DFT results

According to HSE06@PBE, the (0 0 1) surface plane of scheelite zirconium germanate (slab thickness = 5.3 Å) has a VBM depth below vacuum of 8.67 eV.
According to GGA-PBE, the (11-20) surface of AgGaSbCl [R3m] (6.5 Å film) has a VBM depth below vacuum of 5.30 eV.
At the r²SCAN level, the (0 1 0) surface plane of orthorhombic CdHg2Zn2Te5 [Imm2] (slab thickness = 6.7 Å) shows a VBM depth below vacuum of 5.16 eV.
According to WC, the (001) surface of galena (PbS) [Fm-3m] (8.9 Å film) has a VBM depth below vacuum of 4.36 eV. In the lab, PbS (Fm-3m) shows an ionisation energy of 5 eV (photoemission threshold).
At the GGA-PBEsol level, the (1 1 0) surface plane of rock salt barium telluride [Fm-3m] (slab thickness = 12.3 Å) shows a VBM depth below vacuum of 3.85 eV. As measured, BaTe (cubic, Fm-3m) has an ionisation energy of 4.8 eV (298 K, photoelectric threshold).
At the GGA-PBEsol level, a (111)-oriented slab of cesium hexachlorogermanate (approx. thickness 11 Å, Li instead of the outermost Cs) shows a VBM depth below vacuum of 7.65 eV.
At the r²SCAN level, the (110) surface of chalcopyrite ZnSnAs2 [I-42d] (4.1 Å film) shows a VBM depth below vacuum of 5.34 eV.
At the GGA-PBEsol level, the (0 0 1) surface plane of scheelite strontium tungstate [I41/a] (slab thickness = 5.9 Å) shows a VBM depth below vacuum of 7.05 eV.